transition-state theory on ωB97M-V//r2SCAN+rVV10 gives the reaction O-H* + Si3H8 → O-SiH2(SiH3)* + SiH4 on a-SiO2 slab with 4.1 surface OH per nm² (at a gas pressure of 10 Pa, in a 1.45 nm² simulation cell) (remark: r2SCAN+rVV10 missed its lab check on sticking probabilities; one patch of a glass that a learned potential made; the slab has a lower form; with estimated vibrations) a base-10 logarithm of the per-site net rate in s⁻¹ at 150 °C, assuming no competing reactions of -16.2, a base-10 logarithm of the per-site net rate in s⁻¹ at 250 °C, assuming no competing reactions of -13.4, a base-10 logarithm of the per-site net rate in s⁻¹ at 350 °C, assuming no competing reactions of -11.4 and a base-10 logarithm of the per-site net rate in s⁻¹ at 450 °C, assuming no competing reactions of -10.0.